Calculated properties

* Sc3GeSe2 (Immm), (010) surface: r2SCAN meta-GGA workfunction 3.32 eV
* yttrium copper arsenide YCuAs2 (P4/nmm), (1 1 2) surface plane: r2SCAN meta-GGA workfunction 4.26 eV
* yttrium nitride Y5N4 (P-3m1), (02-27) surface plane: r2SCAN meta-GGA workfunction 2.44 eV
* lanthanum aluminum oxide La4Al3O10 (I4/mmm), (0 0 1) surface plane: r2SCAN meta-GGA workfunction 2.84 eV
* CaPtCd (Pnma), (210) surface: r2SCAN meta-GGA workfunction 3.50 eV
* Zr6CN2 (P-31m), (2-1-12) surface plane: r2SCAN meta-GGA workfunction 3.09 eV
* La-Rh-Sn compound La2Rh2Sn (C2/c), (0 2 1) surface plane: r2SCAN meta-GGA workfunction 3.14 eV
* strontium iridium gallium silicide SrIr2GaSi (P4/nmm), (2 0 1) surface plane: r2SCAN meta-GGA workfunction 3.30 eV
* antiperovskite La3AlN (Pm-3m), (1 1 0) surface plane: r2SCAN meta-GGA workfunction 2.14 eV
* Ca-Cu-Ga compound CaCu3Ga2 (P6/mmm), (20-21) surface plane: r2SCAN meta-GGA workfunction 3.62 eV
* Pd4GeSb (Pnma), (0 1 3) surface plane: r2SCAN meta-GGA workfunction 4.60 eV
* lanthanum rhodium germanide LaRhGe2 (Cmcm), (0 0 1) surface plane: r2SCAN meta-GGA workfunction 3.86 eV
* Sr-Pd-In compound SrPdIn (Pnma), (1 0 1) surface plane: r2SCAN meta-GGA workfunction 2.71 eV
* Gd-Ga compound GdGa (Cmcm), (0 1 0) surface plane: r2SCAN meta-GGA workfunction 2.83 eV
* Ta7Mo5 (Cmmm), (041) surface: r2SCAN meta-GGA workfunction 4.39 eV
* zirconium tin nitride Zr5Sn3N (P63/mcm), (10-12) surface plane: r2SCAN meta-GGA workfunction 3.98 eV